compound & symmetry & theory & result \\
\hline
Bi$_{14}$WO$_{24}$ & No. 1 & r²SCAN & energy of the self-trapped electron level below the conduction band edge 1.37 eV; self-trapping energy of the electron polaron 0.14 eV; depth of the small electron polaron state localised on bismuth 1.37 eV \\
ZnRh$_{2}$Se$_{4}$ & No. 227 & HSE06 & calculated energy band gap 1.33 eV \\
BaZr27Bi18N18 & P3m1 & r²SCAN & atomic volume 21.4 Å3/atom \\
TiGe$_{2}$O$_{6}$ & No. 5 & HSE06 & calculated E$_{g}$^dir 6.18 eV; calculated E$_{g}$ (with SOC) 6.12 eV; density 3.38 g/cc; energy above the lowest-energy combination of other phases 28 meV/atom \\